DFT results

DFT-r2SCAN gives O_{N} in rock-salt TiN (site fraction 1/16) (remark: doubtful: it includes the strain energy of another functional's geometry) a substitutional energy of -1.65 eV.

PET-OMat-S (machine-learned potential) gives Sb substituting for Sn in cubic BaSnO3 (space group Pm-3m) (1 in 7) a substitutional energy of 0.56 eV.

PET-MAD-S 1.6 (machine-learned potential) gives In_{Ag} in monoclinic AgAl₃ (space group C2/m, No. 12) (site fraction 1/9) a substitutional energy of 0.46 eV.

DFT-r2SCAN predicts that Zn substituting for Al (next to 4 P) in In2Al2P3As (space group Pmm2) (1 in 8) (remark: doubtful) has a substitutional energy of 1.48 eV.

DFT (LDA) gives a vanadium-on-silicon substitution (next to 3 N and 1 O) in monoclinic BaSi₆N₈O (space group Cm, No. 8) (site fraction 1/12) (remark: doubtful: it includes the strain energy of another functional's geometry) a substitutional energy of 2.41 eV.

DFT-r2SCAN gives Al_{Ga} in hexagonal YGa₂ (space group P6/mmm, No. 191) (site fraction 1/16) (remark: doubtful: it includes the strain energy of another functional's geometry) a substitutional energy of 0.41 eV.

r²SCAN+rVV10 predicts that I_{Te} in rhombohedral BiSbSe₂Te (space group R3m, No. 160) (site fraction 1/7) (remark: doubtful: it includes the strain energy of another functional's geometry) has a substitutional energy of 0.01 eV.

optB86b-vdW predicts that W_{Ta} in rhombohedral TaVC₂ (space group R3̄m, No. 166) (site fraction 1/7) (remark: doubtful: it includes the strain energy of another functional's geometry) has a substitutional energy of 1.54 eV.

DFT-r2SCAN gives Cu_{Zn} in rutile ZnF₂ (space group P4₂/mnm, No. 136) (site fraction 1/8) a substitutional energy of 2.43 eV.

RPBE predicts that S_{Br} in tetragonal SrHBr (space group P4/nmm, No. 129) (site fraction 1/16) (remark: doubtful: it includes the strain energy of another functional's geometry) has a substitutional energy of 2.29 eV.

PBE+D3(BJ) predicts that Sb_{Se} in trigonal Hf₂ZrS₅Se (space group P3m1, No. 156) (site fraction 1/4) has a substitutional energy of 2.36 eV.

DFT (LDA) predicts that F_{O} in tetragonal Na₄OBr₂ (space group I4/mmm, No. 139) (site fraction 1/5) has a substitutional energy of -0.59 eV.

DFT-PBEsol gives Se substituting for S (5-fold site) in covellite CuS (space group P63/mmc) (1 in 18) a substitutional energy of 0.57 eV.

DFT (LDA) predicts that O_{N} (next to 2 Hf and 4 Sc) in cubic HfSc₃N₄ (space group Pm3̄m, No. 221) (site fraction 1/16) (remark: doubtful: it includes the strain energy of another functional's geometry) has a substitutional energy of -2.27 eV.

PET-OMat-S (machine-learned potential) predicts that N_{C} (next to 3 Nb and 3 Ti) in trigonal TiNb₃Al₂C₂ (space group P3m1, No. 156) (site fraction 1/8) has a substitutional energy of -1.46 eV.

PET-OMat-S (machine-learned potential) gives Ta_{Mo} in trigonal WMoSTe₃ (space group P3m1, No. 156) (site fraction 1/4) (remark: doubtful: it includes the strain energy of another functional's geometry) a substitutional energy of -0.78 eV.

rev-vdW-DF2 predicts that Cr_{W} in trigonal WMoSe₂Te₂ (space group P3m1, No. 156) (site fraction 1/4) (remark: doubtful) has a substitutional energy of 0.20 eV.

MACE-MPA-0 (machine-learned potential) gives Ni substituting for Co (next to 12 Co) in FeCo3 (space group P4/mmm) (1 in 24) (remark: doubtful: it relaxed to a cell whose proportions differ from the given one's by over 8%) a substitutional energy of -0.05 eV.

DFT (LDA) gives Ge substituting for Al in Zr6AlSn (space group Pm-3) (1 in 4) (remark: doubtful: it includes the strain energy of another functional's geometry) a substitutional energy of -0.55 eV.

DFT-PBE predicts that Ge_{Al} (9-fold site) in cubic Ti₆Ir₇Al₁₆ (space group Fm3̄m, No. 225) (site fraction 1/16) has a substitutional energy of 0.20 eV.

DFT (LDA) predicts that Ge_{Ga} (site 1 of 3) in monoclinic ordered Ga₀.₇₅Al₀.₂₅N (space group Pm, No. 6) (site fraction 1/12) (remark: doubtful: it includes the strain energy of another functional's geometry) has a substitutional energy of 2.19 eV.

MACE-MPA-0 (machine-learned potential) predicts that As_{Se} in trigonal NbMoS₃Se (space group P3m1, No. 156) (site fraction 1/4) (remark: doubtful: it includes the strain energy of another functional's geometry) has a substitutional energy of 1.35 eV.

rSCAN gives Tl_{Cd} in a sheet of CdI₂ (site fraction 1/12) (remark: doubtful: it includes the strain energy of another functional's geometry) a substitutional energy of 1.11 eV.

DFT (LDA) predicts that Ni_{Si} in tetragonal Ta₂Si (space group I4/mcm, No. 140) (site fraction 1/8) (remark: doubtful: it includes the strain energy of another functional's geometry) has a substitutional energy of 0.36 eV.

DFT-r2SCAN predicts that Ga_{Sn} in diamond cubic Sn (site fraction 1/32) (remark: doubtful) has a substitutional energy of -0.07 eV.

DFT-PBEsol gives Pb_{Cr} in orthorhombic NaLiCr₂F₈ (space group Immm, No. 71) (site fraction 1/6) a substitutional energy of 2.18 eV.

r²SCAN+D3(BJ) predicts that F substituting for O (site 3 of 3) in Sn3GeO8 (space group Immm) (1 in 16) (remark: doubtful: it includes the strain energy of another functional's geometry) has a substitutional energy of 0.62 eV.

PET-OMAD-S (machine-learned potential) predicts that W_{Mo} (site 2 of 2) in hexagonal MoN (space group P6₃/mmc, No. 194) (site fraction 1/16) has a substitutional energy of 0.58 eV.

DFT-PBEsol predicts that Ni_{Co} in fluorite-type CoSi₂ (space group Fm3̄m, No. 225) (site fraction 1/8) has a substitutional energy of 0.06 eV.

DFT-r2SCAN gives Pb_{Sb} (site 1 of 2) in monoclinic Ge₂Sb₂Te₅ (space group Cm, No. 8) (site fraction 1/8) (remark: doubtful) a substitutional energy of -0.45 eV.

DFT (LDA) predicts that Ga_{Cd} (next to 1 F and 3 O) in rhombohedral LiCd₅O₃F₅ (space group R3m, No. 160) (site fraction 1/10) (remark: doubtful: it includes the strain energy of another functional's geometry) has a substitutional energy of -1.52 eV.

PW91 predicts that P_{S} (site 2 of 3) in orthorhombic Cu₂CdGeS₄ (site fraction 1/16) (remark: doubtful: it includes the strain energy of another functional's geometry) has a substitutional energy of 1.31 eV.